Task: estimate the PBEsol + Boltzmann transport with a constant mean free path result for hexagonal Zr5InPb3 (P63/mcm, hexagonal) (r2SCAN-relaxed structure) (remark: not checked against measurements).
Answer: transverse orbital magnetoresistance Δρ/ρ (averaged over three axes, with field times mean free path at 100 T nm) 4.7 %, transverse orbital magnetoresistance Δρ/ρ (averaged over three axes, with field times mean free path at 1000 T nm) 79 %, longitudinal orbital magnetoresistance Δρ/ρ (averaged over three axes, with field times mean free path at 100 T nm) 2.2 % and longitudinal orbital magnetoresistance Δρ/ρ (averaged over three axes, with field times mean free path at 1000 T nm) 26 %

Q: What does r2SCAN give for I4/mmm Pt2Si(112) with one adsorbed C atom per cell (A = 137 Å² per surface cell) (remark: not checked against measurements)?
A: The fraction of reflected electrons that keep their in-plane wavevector is 0.61 and the fraction of electrons reflected into another band is 0.39.

Q: What does PBEsol ΔSCF on r²SCAN+rVV10 geometries give for an O atom (bonded to C, and to 2 Mo of the surface; one of 2 alike) of intact adsorbed CoCp(CO)2 on clean (110) surface of molybdenum (at a coverage of 0.89/nm²) (remark: not checked against measurements)?
A: The core-level O 1s binding-energy shift (relative to O bonded to C in gaseous CoCp(CO)2, after adding the adsorbate-free surface's work function) is -2.88 eV.

Q: What does r²SCAN+rVV10 give for rock salt AlN with Dy on 16.7% of the cation sites (stress-free, one quasi-random Al40Dy8N48 cell) (remark: the same calculation in HSE06 missed its lab check; 4f levels left out)?
A: The computed band gap (counting any defect levels) is 2.44 eV.

Q: What does vdW-DF2 give for TaBr5 adsorbed on the clean Cu(111) surface (undissociated, 1.14 molecules/nm²) (remark: the same calculation in r2SCAN+rVV10 missed its lab check)?
A: The adsorption energy (negative if bound) is -0.64 eV.

Q: What does PBEsol (partly with r²SCAN force constants) + T-matrix and Boltzmann transport give for O on C's site in C (Fd-3m) (charge -1, 1 unpaired electron, no free-carrier scattering, 1e20 defects/cm³) (remark: the same calculation in r2SCAN missed its lab check on dopants that give free carriers; leaves out scattering by the defect's spin or reorientation; rough, as its spin state depends on the k-points)?
A: The mean phonon-defect scattering rate from the force-constant change alone (4 THz) is 0.57 ns⁻¹, the mean phonon-defect scattering rate from the force-constant change alone (6 THz) is 3.8 ns⁻¹, the mean phonon-defect scattering rate from the force-constant change alone (8 THz) is 23 ns⁻¹, the mean phonon-defect scattering rate from the force-constant change alone (12 THz) is 180 ns⁻¹, the mean phonon-defect scattering rate from the force-constant change alone (16 THz) is 140 ns⁻¹ and the mean phonon-defect scattering rate from the force-constant change alone (24 THz) is 110 ns⁻¹.

Q: What does r2SCAN give for a Ga atom (neighbours O at 1.87, 1.91, 1.92, 2.01 and 2.06 Å; nearest metal Ga at 3.11 Å; 3.82 Å from the defect) at interstitial H (charge 0; as H on metal; nearest metals Zn at 1.8 Å, Ga at 2.6 Å, Ga at 2.7 Å, Ga at 2.8 Å and Ga at 2.9 Å) in amorphous Ga-Zn oxide (Ga:Zn = 1:1) (remark: a learned potential made the glass; this method's Ga and In couplings were 30 to 70% too small in two measured radicals; the isotropic part lacks core polarization; this form is never the stable one in HSE06)?
A: The isotropic ⁶⁹Ga hyperfine coupling is -15.9 MHz, the principal ⁶⁹Ga hyperfine value (smallest in size) is -14.8 MHz, the principal ⁶⁹Ga hyperfine value (middle in size) is -16.4 MHz and the principal ⁶⁹Ga hyperfine value (largest in size) is -16.5 MHz.

Q: What does ωB97X-D3(BJ) give for gaseous B(vinyl)3 (name: trivinylborane)?
A: The B-C distance (center to ligand) is 1.564 Å and the C-B-C angle is 120 degrees.